First-principles data

## Sc3LiRb2S6 (R-3m)
r²SCAN+rVV10 results
magnetic moment: 0.00 μB per atom

## Ti2GeTc3O12 (I4_1md)
r²SCAN+U results
magnetic moment: 0.00 μB per atom

## SnMg2GeP4 (I-4)
HSEsol results
magnetic moment: 0.00 μB per atom

## FeMnGe2 (Amm2)
r2SCAN results
remark: the magnetic order is undecided
magnetic moment: 1.31 μB per atom

## Al3Ni2FeAs2 (Pc)
r2SCAN results
magnetic moment: 0.00 μB per atom

## Ba2InPaO6 (I4/m)
r²SCANh results
magnetic moment: 0.00 μB per atom

## ReOsCaNaO6 (P2_1)
HSE06 results
magnetic moment: 0.00 μB per atom

## Mn3Nb3C (I4_1md)
r2SCAN results
magnetic moment: 0.32 μB per atom

## MgMnTa2Se6 (P-1)
r²SCAN+rVV10 results
magnetic moment: 0.15 μB per atom

## Os4Al4CuLaSr6O24 (P1)
r²SCAN+U results
magnetic moment: 0.00 μB per atom

## SnSF2 (P1)
r²SCAN+rVV10 results
magnetic moment: 0.00 μB per atom

## Pd2C (Pmmn)
r2SCAN results
remark: the magnetic order is undecided
magnetic moment: 0.17 μB per atom

## NiFeB (Fmmm)
r2SCAN results
magnetic moment: 0.81 μB per atom

## VBi2Te5 (P-1)
r²SCAN+rVV10 results
remark: the magnetic order is undecided
magnetic moment: 0.20 μB per atom

## VSnF4 (Pna2_1)
r²SCAN+U+rVV10 results
remark: the magnetic order is undecided
magnetic moment: 0.50 μB per atom

## Fe2GeAs (P-6m2)
r2SCAN results
magnetic moment: 0.00 μB per atom

## TaTiO4 (I4_1md)
r²SCAN+U results
magnetic moment: 0.00 μB per atom

## MoZr2CuN4 (P6_3/mmc)
r2SCAN results
magnetic moment: 0.00 μB per atom

## Ti2Ba2Te5 (P2/c)
r2SCAN results
remark: the magnetic order is undecided
magnetic moment: 0.22 μB per atom

## WPtSe3 (P312)
r²SCAN+rVV10 results
magnetic moment: 0.00 μB per atom

## TcAs4 (C2/c)
HSE06 results
magnetic moment: 0.00 μB per atom

## NbCo2SrN3 (P1)
r2SCAN results
magnetic moment: 0.28 μB per atom

## MoMgO (Cm)
r2SCAN results
magnetic moment: 0.00 μB per atom

## MoO (P-3m1)
r2SCAN results
magnetic moment: 0.00 μB per atom

## Fe2MnO4 (R-3)
r²SCAN+U results
magnetic moment: 0.00 μB per atom
observed: Fe2MnO4 (spinel, Fd-3m): saturation moment per atom 0.657 μB

## Ta3YN6 (C2/m)
r2SCAN results
magnetic moment: 0.00 μB per atom

## IrCu2Sr2O5 (I4/mmm)
r2SCAN results
magnetic moment: 0.00 μB per atom

## AlCoB (Amm2)
r2SCAN results
magnetic moment: 0.00 μB per atom

## BiCa2SrN3 (P4mm)
r2SCAN results
magnetic moment: 0.00 μB per atom

## GaIn7Fe6O21 (P6_3/m)
r²SCAN+U results
magnetic moment: 0.00 μB per atom

## Pt2TeSe4 (C2/m)
r²SCAN+rVV10 results
magnetic moment: 0.00 μB per atom

## TiV2O5 (Cc)
r²SCAN+U results
magnetic moment: 0.00 μB per atom